First-principles data

HSE gives the (110) surface of WPt5Cu4 in P4/mmm (7.8 Å film) (remark: doubtful: it includes the strain energy of another functional's geometry) a specific surface energy of 2.07 J/m2.

PET-OMAD-S (machine-learned potential) predicts that Y<sub>3</sub>Pt<sub>2</sub>Cd<sub>4</sub> in C2/m has a bulk modulus B<sub>0</sub> of 75 GPa.

GGA-PBEsol predicts that In<sub>3</sub>GaAl<sub>2</sub>As<sub>2</sub>P<sub>4</sub> in Cm has an E<sub>form</sub> of -0.33 eV per atom.

LDA gives Al substituting for Mg (next to 3 Ir and 5 Rh) in Mg4IrRh3 in R-3m (1 in 16) a mean density of states in a window of roughly ±0.4 eV centred on E<sub>F</sub> of 0.776 states/eV per atom.

vdW-DF3-opt2 gives a (100)-oriented surface of YCo<sub>2</sub>Si<sub>2</sub> in I4/mmm (3.8 Å thick film) (remark: doubtful: it includes the strain energy of another functional's geometry) a specific surface energy of 2.32 J/m2.

LDA gives the point defect In<sub>Al</sub> (site 1 of 3) in TiAl<sub>5</sub> in C2/m (substituted fraction x = 1/30) a mean density of states in a window of roughly ±0.4 eV centred on E<sub>F</sub> of 0.644 states/eV per atom.

GGA-PBEsol predicts that Y<sub>3</sub>CBi in P4/mbm has an E<sub>form</sub> of -0.65 eV per atom.

GGA-PBEsol gives the point defect Au<sub>Ag</sub><sup>×</sup> (next to 4 Te) in AuAg<sub>5</sub>Te<sub>8</sub> in I-4 (vs. pure elements, 28 atoms/cell) a formation energy of 0.20 eV.